* Ba₂PdO₃ (space group Immm, no. 71): PBEsol N(E) within ~0.2 eV of EF 0.148 states/eV per atom, Voigt–Reuss–Hill shear modulus 47.60 GPa, modulus of elasticity (Hill average) 123.3 GPa, Poisson's ratio from the Hill-averaged bulk and shear moduli 0.295, isotropic aggregate VP 4.834 km/s, polycrystalline transverse sound velocity 2.608 km/s
* CrB-type NbB, +1% [010] uniaxial strain, lateral dimensions fixed: PBE N(E) within ~0.2 eV of EF 0.245 states/eV per atom, mean magnitude of the group velocity on the Fermi surface 5.846 10⁵ m/s
* Li₂RhIn (space group F4̄3m, no. 216), in the unit cell of Li₂AgIn: PBEsol N(E) within ~0.2 eV of EF 0.399 states/eV per atom, mean magnitude of the group velocity on the Fermi surface 6.814 10⁵ m/s
* ZrTaNb₂N₄ (space group P6̄m2, no. 187): LDA N(E) within ~0.2 eV of EF 0.216 states/eV per atom
* AgCuAl₂ (space group Fm3̄m, no. 225), in the unit cell of RhCuAl₂: PBEsol N(E) within ~0.2 eV of EF 0.322 states/eV per atom, mean magnitude of the group velocity on the Fermi surface 8.184 10⁵ m/s, elastic tensor component C11 160.4 GPa, elastic tensor component C12 195.2 GPa, elastic tensor component C44 46.80 GPa
* Mo₂Al₃ (space group I4/mmm, no. 139): PBE+SOC N(E) within ~0.2 eV of EF 0.546 states/eV per atom
* Cs2NaVCl6 (space group Fm-3m): r²SCAN+rVV10 N(E) within ~0.2 eV of EF 0.767 states/eV per atom, electron spin polarization in an energy window around EF 100 %, maximum site-projected spin moment 1.920 μ_B
* fluorite-type CoSi2 (space group Fm-3m), +2% uniaxial strain along [110], other dimensions held: r2SCAN N(E) within ~0.2 eV of EF 0.330 states/eV per atom, mean magnitude of the group velocity on the Fermi surface 7.667 10⁵ m/s, energy difference ΔE with respect to the unstrained lattice 4.965 meV atom⁻¹, uniaxial stress (+ tensile, − compressive) 6.263 GPa